First-principles data

TaMoRh₃Co₃ in No. 187 | hybrid DFT (HSE06) | density of states within about 0.4 eV of the Fermi energy: 0.334 states/eV per atom | spin polarization P close to the Fermi level: -15.08 % | maximum site-projected spin moment: 1.978 Bohr magnetons
WRh₃ in No. 194, Sn_W center, 1 in 6 | r2SCAN+SOC | density of states within about 0.4 eV of the Fermi energy: 0.686 states/eV per atom
(100) Co₂Pt surface in No. 62, 10.3 Å film | DFT (LDA) (remark: doubtful: it includes the strain energy of another functional's geometry) | specific surface energy: 3.03 J m⁻²
monoclinic YNbO₄, Cd_Nb center, 1 in 4 | r2SCAN+rVV10 | ΔE_sub: 11.96 eV
Pb₂CdS₃ in No. 63 | DFT (r2SCAN) | formation energy per atom: -0.68 eV per atom
Ga₈P₇As in No. 146, Sn_P center (site 3 of 3), 1 in 14 | hybrid DFT (HSE06) | theoretical E_LUMO − E_HOMO: 0.000 eV
(11-20) ZrNbAlC surface in No. 187, 4.8 Å film | DFT (LDA) (remark: doubtful: it includes the strain energy of another functional's geometry) | specific surface energy: 2.60 J m⁻²
AlGeTe₃ in No. 36, 2D form, 1 layer | rev-vdW-DF2 | theoretical bandgap: 0.00 eV
Cu₂ZrSTe₂ in No. 12 | DFT (LDA) (remark: doubtful: it includes the strain energy of another functional's geometry) | formation energy per atom: -0.65 eV per atom
Mo₄Cr₉ in No. 166 | r2SCAN+rVV10 | formation energy per atom: 0.31 eV per atom
(110) Tl₂Pb₂Se₃ surface in No. 12, 4.1 Å film | hybrid DFT (HSE06) | theoretical minimum direct energy gap: 2.070 eV
(100) BaMnRhP₂ surface in No. 119, 5.9 Å film | SOGGA | E_vac − E_F: 3.63 eV
Cs₄LiNi₅S₈ in No. 1, middle pair | MACE-MPA-0 (machine-learned potential) | defect pairing energy (negative when pairing is favourable): -0.002 eV
PtPdNi2 in R-3m | EAM (force field) | lowest Γ-point phonon frequency excluding acoustic modes (imaginary reported as negative): 59.00 cm^-1
AgTeF6 in Fm-3m | DFT (PBEsol) | density of states within about 0.2 eV of the Fermi energy: 0.161 states/eV per atom | G_H: 11.53 GPa | modulus of elasticity (Hill average): 31.93 GPa | single-crystal elastic constant C11: 92.27 GPa | single-crystal elastic constant C12: 23.17 GPa | single-crystal elastic constant C44: 4.32 GPa
(100) Pt₂CuZn surface in No. 139, 4.0 Å film | hybrid DFT (HSE06) | E_vac − E_F: 5.13 eV
TiCo₂Al, film with its surfaces parallel to the (100) planes, about 9 Å thick (on the ordered crystal's own axes) | hybrid DFT (HSE06) | theoretical bandgap: 0.00 eV
(110) Nb₃W₄Mo surface in No. 99, 4.5 Å film | r2SCAN+D3(BJ)-ATM+SOC | E_vac − E_F: 4.50 eV
Ag4TiTe4 in I-42m, Hf substituting for Ti, 1 in 4 | vdW-DF-cx | theoretical largest energy gap near the Fermi level: 1.060 eV | theoretical E_LUMO − E_HOMO: 1.060 eV
Mg₂AlGa₃S₄Se₄ in No. 1 | PET-OMAD-S (machine-learned potential) | transverse wave speed c_T in a polycrystalline solid: 2.319 km s⁻¹ | Debye temperature from elastic constants: 269.1 K
(001) ZrPtSi₂ surface in No. 63, 3.9 Å film | r2SCAN+SOC | E_vac − E_F: 4.43 eV
FePt₅ in No. 189, Zn_Fe center, 1 in 6 | r2SCAN+rVV10 | ΔE_sub: -0.06 eV
LaLuNi₂Sn in No. 65 | DFT (r2SCAN) | volume per atom: 20.4 A^3/atom
GeSb₂Te₄ in No. 160, Li_Ge center, 1 in 4 | r2SCAN+rVV10 | ΔE_sub: -1.24 eV
TiV₂NiSi₂ in No. 166 | DFT (r2SCAN) | lattice parameter along the a axis: 3.727 Å | cell length c: 23.22 Å | mass per unit volume: 4.720 g cm⁻³ | mean NN distance: 2.409 Å | smallest interatomic separation: 2.353 Å
(100) IrB surface in No. 129, 17.1 Å film | MACE-MPA-0 (machine-learned potential) | specific surface energy: 2.17 J m⁻²
(11-20) In₅N₃As₂ surface in No. 166, 5.2 Å film | DFT (r2SCAN) | mean NN distance: 2.323 Å | slab thickness d between the centres of the outermost atoms: 4.467 Å | smallest interatomic separation: 2.107 Å
(11-20) CaZnSbH surface in No. 160, 6.4 Å film | hybrid DFT (HSE06) | slab thickness d between the centres of the outermost atoms: 4.873 Å | smallest interatomic separation: 1.662 Å
Cd4GeSe6 in Cc, In substituting for Cd (site 2 of 4), 1 in 16 | hybrid DFT (HSE06) | theoretical largest energy gap near the Fermi level: 1.323 eV | theoretical E_LUMO − E_HOMO: 0.000 eV [measured: undoped Cd4GeSe6 (Cc): band gap = 1.77 eV (single crystal, direct, photocurrent quantum yield spectra)]
ZnS in No. 156, Fe_Zn center (site 1 of 8), 1 in 24 | hybrid DFT (HSE06) | theoretical E_LUMO − E_HOMO: 3.210 eV | total spin magnetic moment of the cell: 4 Bohr magnetons | maximum site-projected spin moment: 3.530 Bohr magnetons
Hf₂Zr₃C₂N₃ in No. 8, neutral V_C center (next to 6 Zr), 30-atom cell, from the pure elements | PET-OMat-S (machine-learned potential) | ΔE_f: 1.59 eV
Nb₄WSe₁₀ in No. 8 | r2SCAN+rVV10 | density of states within about 0.4 eV of the Fermi energy: 0.589 states/eV per atom